* V2Nb2Ta2AsP5 [Cm, monoclinic]: HSE (remark: doubtful: it includes the strain energy of another functional's geometry) ΔH_mix relative to Ta2Nb4AsP5 (Cm) and Ta2V4AsP5 (Cm) 16.97 meV per atom